Calculated properties

We ran PBE on Pb₂HfSnO₆ in P4/mmm (under 2.5 GPa) and found that its volume is 14.0 Å³/atom.
We ran PBE on an ultrathin sheet of ScInSe₃ and found that its lowest optical phonon at the zone centre (negative if imaginary) is 23.66 cm⁻¹.
We ran LAK on FeTaO₂Se₂ in P2/m and found that its density of states within about 0.4 eV of the Fermi level is 0.384 states/eV per atom and its largest spin moment on one atom is 3.530 μB.
We ran PET-OMAD-S (machine-learned potential) on Cd₅Pb₃Te₈ in Cm and found that its volume is 34.8 Å³/atom.
When TiTa₂NbO₈ in Immm (under 6 GPa) is calculated with PBEsol, the theoretical band gap is 0.00 eV.
We ran RPBE on TiVGeSi₃ in C2 (uniaxial strain ε = +1.6% along [001]) and found that its density of states within about 0.2 eV of the Fermi level is 0.351 states/eV per atom.
We ran PET-OMAD-S (machine-learned potential) on TaVN₂ in P6̄m2 (biaxially strained by -2% in the (0001) plane) (remark: without LO-TO splitting) and found that its highest zone-center phonon frequency is 649 cm-1.
We ran GW (G0W0 from PBE) on cubic magnesium germanide and found that its theoretical smallest direct gap is 1.790 eV. In experiments on it, the smallest direct gap is 1.64 eV.